DFT results

With DFT-r2SCAN, we obtain for Rb₂Cr₂NpS₆ in No. 12 an E(VB) − E(VB−1) in the spin channel of the valence-band maximum of 0.08 eV. With r²SCAN+U, we obtain for YVO₃ in No. 74 an E(VB) − E(VB−1) in the spin channel of the valence-band maximum of 0.00 eV. With r²SCAN+U+rVV10, we obtain for Cs₂CaMnBr₆ in No. 164 an E(VB) − E(VB−1) in the spin channel of the valence-band maximum of 0.10 eV. With DFT-r2SCAN, we obtain for Ag2PdF5 in C2/c an E(VB) − E(VB−1) in the spin channel of the valence-band maximum of 0.28 eV.